Computed values

| Compound | Space group | Case | Theory | Remark | Result |
|---|---|---|---|---|---|
| trigonal Co7Ni2(0001) surface | P-31m, trigonal | 12.0 Å slab | r2SCAN | - | mean nearest-neighbour (NN) spacing 2.426 angstrom; slab thickness between the outermost nuclei 10.03 angstrom; shortest interatomic distance 2.406 angstrom |
| orthorhombic Ca3SiO | Imma, orthorhombic | Ta at the Ca position (10-fold site), 1/18 substitution | GAM | doubtful: it includes the strain energy of another functional's geometry | substitution energy 3.68 eV |
| LaZn2GaGe | Cmme | Ni substituting for Ge, 1 in 6 | HSE06 | - | density of electronic states g(E) within roughly 0.4 eV on either side of the Fermi level 0.235 states/eV per atom |
| CrSCl | P3m1 | sheet, 1 layer | rVV10 | doubtful | CBM depth below vacuum 4.98 eV |